Computed values

rVV10 run on cadmium bromide (R-3m, No. 166), ultrathin sheet, layer count 2 finished: CBM effective mass = 0.29 m₀
PBEsol run on YLuCl2F4 (I4/mmm) finished: CBM effective mass = 1.00 m₀
r2SCAN run on YLuW2N6 (C2/c) finished: CBM effective mass = 1.41 m₀
r2SCAN+rVV10 run on BeZn3S4 (I-42m, No. 121) finished: CBM effective mass = 0.24 m₀